DFT results

An O atom (neighbours Ga at 1.88 Å (which has 5 O), Zn at 1.96 Å (4 O), In at 2.18 Å (5 O); 2.68 Å from the defect) at interstitial H (charge -1; as H on metal; nearest metals In at 1.9 Å, In at 1.9 Å, Ga at 2.8 Å, Ga at 2.8 Å and Zn at 3.2 Å) in InGaZnO<sub>4</sub> (amorphous) was studied in LAK ΔSCF on r2SCAN geometries (remark: not checked against measurements; a learned potential made the glass; usually not the lowest form at this charge; includes a lasting rearrangement of the glass; without the cell's charged background, about 0.2 eV higher per unit of positive charge), where its core-level O 1s binding-energy shift (relative to its element's mean in the defect-free film) equals -0.89 eV.

Within HSE06 ΔSCF on r2SCAN+rVV10 geometries, an O atom (in a molecule with no bond to the surface; bonded to C; accepting 2 H bonds from O) of intact adsorbed hexafluoroacetylacetone (enol) on α-cristobalite SiO2(101) with 4.9 single silanols per nm² (coverage 0.61 per nm²) (remark: not checked against measurements) is found to have a core-level O 1s binding-energy shift (relative to O bonded to C in gaseous Hhfac) of 0.02 eV.